Simulation summary

pristine Mo(110) compared with an amorphous Si3N4 surface carrying 4.3 NH2 and 4.3 NH groups per nm², initial uptake of dicarbonyl(methylcyclopentadienyl)(nitrosyl)molybdenum after the inhibitor bis(dimethylamino)dimethylsilane (100 Pa; a full layer wherever it stays), precursor at 10 Pa by transition-state theory on optB88-vdW//r2SCAN+rVV10 (no better than guessing on published processes) (remark: r2SCAN+rVV10 missed its lab check on sticking probabilities; first steps on ideal surfaces, not a film's selectivity; one patch of a glass that a learned potential made; the slab has a lower form; this approach missed its lab check on selectivity; uptake on Mo(110) is rough) → log10 of the ratio of the uptake rate on Mo(110) to that on Si3N4 at 150 °C 7.2, log10 of the ratio of the uptake rate on Mo(110) to that on Si3N4 at 250 °C 5.8, log10 of the ratio of the uptake rate on Mo(110) to that on Si3N4 at 350 °C 4.8